PET-OMAD-S+D3(BJ) (machine-learned potential) gives Ga2Te2S3 in C2/m, monoclinic a formation energy of -0.4 eV/atom.